When ordered ZnSe0.5Te0.5 (P-4m2, No. 115) (+1.5% uniaxial deformation along [001], cell otherwise fixed) is calculated with r2SCAN meta-GGA, the average nearest-neighbour interatomic distance is 2.535 Å, the distance from tellurium to the closest atom in its first coordination shell is 2.626 Å and the longest Te bond length in the first coordination shell is 2.626 Å.

When LiScPb2O6 (R3, No. 146) (+0.8% strain applied along the [11-20] axis) is calculated with r2SCAN meta-GGA, the unit-cell parameter a is 5.461 Å, the length of lattice vector c is 14.55 Å, the mass density is 7.415 g/cm3, the average nearest-neighbour interatomic distance is 2.088 Å, the distance from lithium to the closest atom in its first coordination shell is 2.088 Å and the longest Li bond length in the first coordination shell is 2.377 Å.

We ran r2SCAN meta-GGA on LaMg2Cu2 (I4/mmm, No. 139) and found that its mass density is 4.961 g/cm3, its average nearest-neighbour interatomic distance is 2.737 Å, its unit-cell parameter a is 4.136 Å, its length of lattice vector c is 12.31 Å and its ⟨d_NN⟩ (La site, 16-fold coordination) is 3.443 Å.

When ZrPt2S2Se4 (P3m1, No. 156) ([11-20]–[1-100] shear strain: +1.5%) is calculated with r2SCAN+D3(BJ) (remark: without LO-TO splitting), the highest optical phonon frequency at Γ is 325 cm^-1.

When MgCdZnSe3 (R3m) is calculated with HSEsol, the calculated E_g^dir is 2.084 eV, the hole effective mass (harmonic mean over directions) is 0.379 m₀, the G_VRH is 19.02 GPa, the polycrystalline Young's modulus (Hill) is 51.32 GPa, the c11 is 82.45 GPa and the c12 is 44.56 GPa.

When YScPt (P4/nmm) is calculated with PET-OMat-S (machine-learned potential) (remark: without LO-TO splitting), the highest optical phonon frequency at Γ is 262 cm^-1.

When Gd2Ir3Ga (R-3m, No. 166) is calculated with HSE06 hybrid DFT, the average volume per atom is 18.0 Å3/atom.

When CsKRb2Mg4P4 (I4mm, No. 107) ((100) plane strained biaxially by -1%) is calculated with HSE06 hybrid DFT, the calculated E_g^dir is 2.442 eV.

When NiAs-type PtSn (P6_3/mmc, No. 194) (+1.5% biaxial (0001) strain at constant perpendicular cell length) is calculated with r2SCAN meta-GGA, the D(E) averaged from about 0.2 eV below to about 0.2 eV above E_F is 0.361 states/eV per atom, the avg. Fermi velocity v_F is 10.12 10⁵ m/s, the strain energy E_s is 8.938 meV atom⁻¹ and the ⟨σ_∥⟩ (tension positive) is 4.397 GPa.

When TaNiSi (F-43m) is calculated with r2SCAN meta-GGA, the D(E) averaged from about 0.2 eV below to about 0.2 eV above E_F is 0.696 states/eV per atom, the avg. Fermi velocity v_F is 4.000 10⁵ m/s, the polarization-averaged intraband plasma energy is 4.714 eV and the directionally averaged resistivity–mean free path product is 9.525 10⁻¹⁶ Ω m².

We ran GGA-PBEsol on antifluorite dilithium oxide (+1.5% strain applied along the [111] axis) and found that its wavenumber of the lowest-lying optical phonon at the Brillouin zone centre (negative if imaginary) is 424.1 cm^-1 and its mean κ_lat (T = 300 K) is 19.25 W m⁻¹ K⁻¹.

We ran RPA@r2SCAN on zinc orthosilicate (I-42m, No. 121) and found that its E_form is -2.30 eV per atom. Experiment gives Zn2SiO4 (willemite, R-3) a formation enthalpy of -1645 kJ/mol (298 K).